Computed values

With optB88-vdW//rev-vdW-DF2, we obtain for WO2Cl(a) → WO2(a) + Cl(a) on Si-terminated t-WSi2(112) predosed to a coverage of 12.9 O atoms/nm² (1.24 nm² cell) (remark: the same calculation in rev-vdW-DF2 missed its lab check on clean surfaces' barriers; the saddle has no imaginary mode on a rigid slab; the surface itself rearranges; the layer rearranges into a higher form than its reference, and a lower one may exist; may include a further rebuilding of the surface) an energy of the transition state less that on the clean surface, both relative to the gas of 1.55 eV. Calculations on a Mg_i center in triclinic ordered GeSe0.25S0.75 [P-1] (an ordered alloy, in the growth that favours it most, with chemical potentials relative to the elements of -2.93 eV for Mg) with r2SCAN+rVV10 with HSE06 band edges (remark: a lower state may be missing; not checked against measurements) yield a formation energy with Fermi level at valence band top (charge +2) of 1.43 eV and a formation energy with Fermi level at valence band top (charge +1) of 2.49 eV.